crystal; symmetry; system; method; remark; valence band maximum below the vacuum level [eV]
VReS₃Te; #31; isolated sheet, 2 layers; LDA; doubtful; 4.04
GaAlAs2; -; (11-20) film, about 10 Å thick ({110} on the underlying cubic axes), with Sb for the outermost As; r²SCAN+D3(BJ); -; 4.86